First-principles data

Calculations on the (11-20) surface of Rb2Se2 in P-62m (ending in 2 Rb over Rb and 6 Se, from the bulk band edges) with HSE06 hybrid DFT yield an ionisation energy of 3.37 eV.